According to HISS, an O vacancy in amorphous InGaZnO4 (cooled at 3 K/ps) (remark: a learned potential made the glass; not checked against measurements; leaves out sites that trap nothing; some of its traps are shallow in r2SCAN, and may ionise in a larger cell) has a standard deviation among sites of the thermodynamic charge transition level (+2/0) of 0.47 eV, a transition energy E(+2/0), standard deviation over sites, after any downhill jump in each charge state of 0.35 eV and a standard deviation over sites of the +2/0 transition level, both charges at one site of 0.41 eV.